rev-vdW-DF2 run on AlH2Br adsorbed on Mo(110) (remark: some starts fell apart, so it may be short-lived) finished: d_min(Al–Mo), adsorbate Al to surface Mo = 2.64 Å, d_min(H–Mo), adsorbate H to surface Mo = 1.83 Å, adsorbate Al–Br bond length = 2.27 Å, maximum Al-H bond length within the adsorbate = 1.84 Å